Computed values

amorphous InGaZnO4, O atom (bonded to 1 In, 1 Ga and 1 Zn; 2.72 Å from the defect) at an O vacancy (charge +2; the missing O was bonded to 2 In, 1 Ga and 1 Zn; nearest metals Zn at 2.5 Å, In at 2.5 Å, Ga at 2.7 Å, In at 2.8 Å and Zn at 3.1 Å)
functional: HSE06 on r2SCAN geometries
remark: such values missed their lab check; a learned potential made the glass
quadrupole coupling C_Q of ¹⁷O: 5.16 MHz